Computed values

1. Ti3Ru2O11 (C2/c): derived from displacements and Berry phases for the dielectric response (r²SCAN) average frequency ω_avg of the polar lattice vibrations 103 1/cm
2. Ba2Gd2Cu2Ti2O11 (Pmc21): derived from displacements and Berry phases for the dielectric response (r²SCAN+U) average frequency ω_avg of the polar lattice vibrations 165 1/cm